- trigonal BaGaGeH (space group P3m1, no. 156): HISS+SOC calculated smallest direct gap 1.009 eV